{"compound": "CaSeO4", "space_group": "Pmn2_1", "method": "CAM-B3LYP", "calculated Eg^dir [eV]": 9.534}
{"compound": "In3As2", "space_group": "R-3m", "system": "on the lattice of Sc3As2", "method": "r2SCAN+D3(BJ)+SOC", "electronic density of states near the Fermi level (within about 0.2 eV) [states/eV per atom]": 0.365}
{"compound": "ScZrV2P2", "space_group": "I4mm", "method": "DFT (r2SCAN)", "lattice parameter along the a axis [Å]": 3.641, "unit-cell parameter c [Å]": 13.89, "crystal density [g cm⁻³]": 5.414, "average nearest-neighbor distance [Å]": 2.568}
{"compound": "C2INO", "space_group": "P-1", "system": "at a pressure of 4 GPa", "method": "r2SCAN0", "calculated VBM–CBM gap [eV]": 3.16}
{"compound": "PdB", "space_group": "Cmcm", "method": "DFT (r2SCAN)", "V/N [Å³/atom]": 10.4}
{"compound": "WSe3", "space_group": "Im-3", "system": "-2% equibiaxial strain in (001)", "method": "GFN1-xTB (tight binding)", "calculated VBM–CBM gap [eV]": 0.00}
{"compound": "NiCu4", "space_group": "I4/m", "method": "DFT (r2SCAN)", "softest optical mode frequency at q = 0 (negative if unstable) [cm⁻¹]": 168.2}
{"compound": "Al4NP2As", "space_group": "Pm", "method": "DFT (PBEsol)", "remark": "without LO-TO splitting", "maximum zone-center phonon frequency (no LO-TO splitting) [cm⁻¹]": 617}